Simulation summary

formula	symmetry	method	remark	computed band gap [eV]
LaYGeSe	R3m	r2SCAN+rVV10	-	0.0
CePuBr5	P21/m	HSE06	-	0.6
Tl3TmSc2Te6	C2/m	HSE06	4f levels left out	0.7
AuCrF6	R-3	HSE06	-	2.3
Ho(TeO3)Cl	No. 62	HSE06	4f levels left out	5.3
C15H13MnN2O4	No. 2	HSE06	-	3.1
strontium calcium copper germanide (SrCa2Cu2Ge2)	No. 166	HSE06	-	0.0
strontium gallium oxide (Sr4Ga2O7)	No. 14	HSE06	-	4.8